Simulation summary

r2SCAN gives a Ga atom (bonded to 4 O; 2.66 Å from the defect) at interstitial H (charge +1; as a hydroxyl; nearest metals Ga at 2.3 Å, Ga at 2.5 Å, Ga at 2.5 Å, Ga at 2.7 Å and Zn at 2.8 Å) in a-Ga-Zn-O (cation ratio Ga:Zn = 2:1) (remark: such values missed their lab check; a learned potential made the glass; includes a lasting rearrangement of the glass) a quadrupole coupling C_Q of ⁷¹Ga of 15.4 MHz and a field-gradient asymmetry η of 0.83.
r2SCAN gives a Ga atom (bonded to 4 O; 3.87 Å from the defect) at an O vacancy (charge 0; the missing O was bonded to 1 In and 2 Ga; nearest metals Ga at 1.4 Å, In at 1.7 Å, Ga at 2.6 Å, Ga at 3.5 Å and Ga at 3.5 Å) in amorphous In-Ga oxide (In:Ga = 1:5) (remark: such values missed their lab check; a learned potential made the glass; includes a lasting rearrangement of the glass) a quadrupole coupling C_Q of ⁷¹Ga of -14.7 MHz and a field-gradient asymmetry η of 0.49.
r²SCAN with semicore states predicts that a Ga atom (bonded to 5 O at 1.86 to 2.09 Å) in a-In-Ga-O (cation ratio In:Ga = 1:2) (defect-free, melt-quenched sample 8) (remark: such values missed their lab check; a learned potential made the glass) has a quadrupole coupling C_Q of ⁷¹Ga of 13.1 MHz.
LAK on r²SCAN geometries predicts that a Ga atom (bonded to 5 O at 1.84 to 2.09 Å) in a-Ga-Zn-O (cation ratio Ga:Zn = 5:1) (defect-free, melt-quenched sample 8) (remark: such values missed their lab check; a learned potential made the glass) has a quadrupole coupling C_Q of ⁷¹Ga of -15.4 MHz.
HSE06 on r²SCAN geometries predicts that a Ga atom (bonded to 6 O; 3.46 Å from the defect) at an O vacancy holding one H (charge +1; as H on metal; the missing O was bonded to 3 Ga; nearest metals Ga at 1.9 Å, Ga at 1.9 Å, Ga at 2.2 Å, Ga at 3.2 Å and Ga at 3.4 Å) in amorphous Ga2O3 (remark: such values missed their lab check; a learned potential made the glass) has a quadrupole coupling C_Q of ⁷¹Ga of -16.4 MHz.
LAK on r²SCAN geometries predicts that a Ga atom (bonded to 4 O; 3.96 Å from the defect) at interstitial H (charge -1; as a hydroxyl; nearest metals Zn at 2.2 Å, Zn at 2.3 Å, Ga at 2.4 Å, Ga at 2.5 Å and Zn at 2.6 Å) in a-Ga-Zn-O (cation ratio Ga:Zn = 1:1) (remark: such values missed their lab check; a learned potential made the glass; metals trap two of the electrons; includes a lasting rearrangement of the glass) has a quadrupole coupling C_Q of ⁷¹Ga of -13.3 MHz.
r2SCAN predicts that a Ga atom (bonded to 5 O; 3.60 Å from the defect) at an O vacancy holding two H (charge 0; as two H on metals; the missing O was bonded to 2 In and 1 Ga; nearest metals Ga at 2.0 Å, In at 2.0 Å, In at 2.2 Å, Ga at 3.2 Å and Ga at 3.4 Å) in a-In–Ga–Zn–O with cation ratio In:Ga:Zn = 3:2:1 (remark: such values missed their lab check; a learned potential made the glass) has a quadrupole coupling C_Q of ⁷¹Ga of 17.6 MHz and a field-gradient asymmetry η of 0.74.
r2SCAN predicts that a Ga atom (neighbours O at 1.83, 1.87, 1.93, 2.03 and 2.09 Å; nearest metal Ga at 3.01 Å; 2.85 Å from the defect) at interstitial H (charge +1; as a hydroxyl; nearest metals Ga at 2.6 Å, Ga at 2.6 Å, In at 2.7 Å, Zn at 2.8 Å and Ga at 2.8 Å) in amorphous In-Ga-Zn oxide (In:Ga:Zn = 2:3:1) (remark: such values missed their lab check; a learned potential made the glass; includes a lasting rearrangement of the glass) has a quadrupole coupling C_Q of ⁷¹Ga of 15.5 MHz and a field-gradient asymmetry η of 0.76.
r2SCAN predicts that a Ga atom (bonded to 5 O; 2.99 Å from the defect) at interstitial H (charge +1; as a hydroxyl; nearest metals In at 2.6 Å, In at 2.6 Å, In at 2.8 Å, Ga at 2.8 Å and Ga at 3.0 Å) in a-In-Ga-O (cation ratio In:Ga = 2:1) (remark: such values missed their lab check; a learned potential made the glass) has a quadrupole coupling C_Q of ⁷¹Ga of 19.5 MHz and a field-gradient asymmetry η of 0.10.
r²SCAN with semicore states gives a Ga atom (bonded to 5 O at 1.85 to 2.03 Å) in a-In–Ga–Zn–O with cation ratio In:Ga:Zn = 1:3:6 (defect-free, melt-quenched sample 5) (remark: such values missed their lab check; a learned potential made the glass) a quadrupole coupling C_Q of ⁷¹Ga of 17.1 MHz.
HSE06 on r²SCAN geometries predicts that a Ga atom (neighbours O at 1.84, 1.85, 1.90 and 2.11 Å; H at 1.76 Å; nearest metal Ga at 2.88 Å; 1.76 Å from the defect) at interstitial H (charge -1; as H on metal; nearest metals Ga at 1.8 Å, In at 1.9 Å, In at 3.0 Å, In at 3.6 Å and In at 3.7 Å) in a-In-Ga-O (cation ratio In:Ga = 1:1) (remark: such values missed their lab check; a learned potential made the glass; usually not the lowest form at this charge; includes a lasting rearrangement of the glass) has a quadrupole coupling C_Q of ⁷¹Ga of -18.1 MHz and a field-gradient asymmetry η of 0.74.
r2SCAN predicts that a Ga atom (bonded to 4 O; 3.21 Å from the defect) at an O vacancy (charge +2; the missing O was bonded to 3 Ga; nearest metals Ga at 1.6 Å, Ga at 2.3 Å, Ga at 3.0 Å, Ga at 3.2 Å and Ga at 3.3 Å) in amorphous In-Ga-Zn oxide (In:Ga:Zn = 1:4:1) (remark: such values missed their lab check; a learned potential made the glass; includes a lasting rearrangement of the glass) has a quadrupole coupling C_Q of ⁷¹Ga of 13.1 MHz and a field-gradient asymmetry η of 0.77.
r2SCAN gives a Ga atom (bonded to 4 O; 2.92 Å from the defect) at an O vacancy holding one H (charge -1; as H on metal; the missing O was bonded to 1 In, 2 Ga and 1 Zn; nearest metals Zn at 1.9 Å, Ga at 1.9 Å, In at 2.5 Å, Ga at 2.9 Å and Ga at 3.1 Å) in glassy InGaZnO4 (remark: such values missed their lab check; a learned potential made the glass; it may ionize in a larger cell; metals trap two of the electrons, and in HSE06 such forms are almost never as stable as charge +1; includes a lasting rearrangement of the glass) a quadrupole coupling C_Q of ⁷¹Ga of 16.6 MHz and a field-gradient asymmetry η of 0.51.